First-principles data

crystal  symmetry  case  functional  remark  result
antiparallel ZrSe2 homobilayer with the stacking sequence AbC AcB  -  under a normal load of 4 GPa, stacking sequence read from the bottom, uppercase = anion  HSE06-D3(BJ) on r2SCAN+rVV10 geometries  not checked against measurements  electrostatic potential step (vacuum above minus below) 70.8 mV
SiMe3(NEt2) adsorbed on bare Mo(110)  -  molecular adsorption, coverage 0.89 nm⁻²  r2SCAN+rVV10  -  net Bader charge on the adsorbate -0.14 e; work function change on adsorption -1.45 eV
Ti(N(CH3)2)3Cp adsorbed on Si/Ti-terminated C54-TiSi2(131) (axes a < b < c)  -  -  detailed balance with unit sticking on rev-vdW-DF2  this method missed its lab check on binding energies; some starts fell apart, so it may be short-lived  log10 of the desorption rate constant in s⁻¹ (200 °C) -1.7; log10 of the desorption rate constant in s⁻¹ (300 °C) 2.0; log10 of the desorption rate constant in s⁻¹ (400 °C) 4.6
isolated neutral O–Bi atom pair  -  ΔE = E_pair − ΣE_atom, lowest electronic state identified  scalar-relativistic Hartree-Fock  not checked against measurements; lacks spin-orbit coupling, which matters here  interaction energy (1.5 Å apart) 5.774 eV; interaction energy (1.6 Å apart) 2.785 eV; interaction energy (1.8 Å apart) 0.255 eV
acetic acid adsorbed on hydroxylated wurtzite ZnO(10-10), with 3.0 terminal OH, 3.0 bridging OH and 3.0 H2O per nm²  -  molecular adsorption, coverage 0.75 nm⁻²  r2SCAN+rVV10  at best metastable, as a reacted form is lower in r2SCAN+rVV10  deformation energy of the surface 0.50 eV; deformation energy of the adsorbate 0.20 eV; interaction energy of the deformed adsorbate and surface -1.59 eV; nonlocal dispersion term of the adsorption energy -0.22 eV
unsaturated bond on a Si atom bonded to three other Si atoms, close to the interface of HfO2 on Si(001)  -  0.7 Å into the Si from interface 2, the lower (001) face of Si against HfO2, total charge +1, reaction: Si-H + H in a bond of the channel → bare Si + H2  HSE06 hybrid DFT  one path at one site in one model; this method missed its lab check  forward barrier 0.91 eV; reverse barrier 0.43 eV; reaction energy (final less initial state) 0.48 eV
amorphous indium gallium zinc oxide with an atomic ratio of In:Ga:Zn = 5:1:3  -  13 O atoms (those within 4 Å of the defect) at an O vacancy holding one H (charge +1; as H on metal; the missing O was bonded to 2 In, 1 Ga and 1 Zn; nearest metals Ga at 2.0 Å, In at 2.3 Å, In at 2.5 Å, Zn at 2.5 Å and In at 3.4 Å)  r2SCAN meta-GGA  not checked against measurements; a learned potential made the glass; without the cell's charged background, about 0.2 eV higher per unit of positive charge  mean initial-state O 1s binding-energy shift (relative to the same atoms without the defect) 0.10 eV
amorphous SiO2 with 4.1 OH per nm²  -  reaction O-H* + Ru(EtCp)2 → O-Ru(EtCp)* + EtCpH (Ru(EtCp)2 = bis(ethylcyclopentadienyl)ruthenium) at a full inhibitor layer of acetylacetone (enol) (bound by Hacac → C5H7O2* + H*; 0.7 per nm²), 1.45 nm² cell, gas at 10 Pa  transition-state theory on r2SCAN+rVV10  not checked against measurements; one patch of a glass that a learned potential made; the slab has a lower form; with estimated vibrations  log10 of the rate constant of desorption of the gaseous product in s⁻¹ (250 °C) -2.3; log10 of the forward rate per site in s⁻¹, ignoring the reverse reaction (250 °C) -13.0
CH2* → CH* + H* on Ir(111) at a CH precoverage of 7.8 nm⁻²  -  1.03 nm² of surface per periodic cell  optB88-vdW//rev-vdW-DF2  the same calculation in rev-vdW-DF2 missed its lab check on clean surfaces' barriers  activation barrier from the adsorbed reactant 0.40 eV; reverse activation barrier from the separately adsorbed products 0.54 eV
3C-SiC  F-43m  F on C's site, charge +1, F relaxed off the site, no free-carrier scattering, 1e20 defects/cm³, 300 K, relaxation-time approximation  r2SCAN + T-matrix and Boltzmann transport  this method missed its lab check on dopants that give free carriers; the defect's scattering is probably a little low; may not be converged in the phonon mesh; its structure depends on the supercell's size  phonon frequency (below which 50% of the heat is carried) 1.9 THz; phonon mean free path (below which 50% of the heat is carried) 3100 nm
an adlayer of N(CH3)2 on Si/Ti-terminated Ti5Si3(0001)  -  1.44 nm² cell  RPBE//rev-vdW-DF2  not checked against measurements; its magnetic state may differ from rev-vdW-DF2's; the program warned about an electronic state  mean formation energy per adsorbate (0.7 per nm², against CH4(g), NH3(g) and H2(g)) 1.64 eV; mean formation energy per adsorbate (1.4 per nm², against CH4(g), NH3(g) and H2(g)) 1.65 eV; mean formation energy per adsorbate (2.1 per nm², against CH4(g), NH3(g) and H2(g)) 1.72 eV; mean formation energy per adsorbate (2.8 per nm², against CH4(g), NH3(g) and H2(g)) 1.85 eV; mean formation energy per adsorbate (3.5 per nm², against CH4(g), NH3(g) and H2(g)) 1.97 eV; mean formation energy per adsorbate (5.6 per nm², against CH4(g), NH3(g) and H2(g)) 2.64 eV
the aqueous cleavage of the Si-O bond of Si(CH3)(OH)2-OSiH3 (a cluster model of a low-k organosilicate) by H2PO4⁻  -  3 further explicit waters, etchant at 1 mol/L, associative path  ωB97M-V/SMD//B3LYP-D4  this method missed its lab check  Gibbs energy barrier at 25 °C (largest rise from the reactants or any minimum reached first) 72.9 kJ/mol; log10 of the Eyring rate per bond in s⁻¹ (25 °C, 1 mol/L of etchant) 0.0; log10 of the second-order Eyring rate constant per bond in L mol⁻¹ s⁻¹ (25 °C, dilute limit) 0.0